compound, system, theory, remark, quadrupole coupling C_Q of ¹⁷O [MHz]
amorphous InGaZnO₄ (a-InGaZnO₄), "O atom (bonded to 1 In, 1 Ga and 1 Zn; 2.55 Å from the defect) at an O vacancy holding one H (charge -1; as H on metal; the missing O was bonded to 1 Ga and 2 Zn; nearest metals Zn at 1.9 Å, Ga at 2.0 Å, Zn at 2.1 Å, Ga at 2.6 Å and Zn at 2.9 Å)", HSE06 on r2SCAN geometries, "such values missed their lab check; a learned potential made the glass; metals trap two of the electrons, and in HSE06 such forms are almost never as stable as charge +1; includes a lasting rearrangement of the glass", 4.82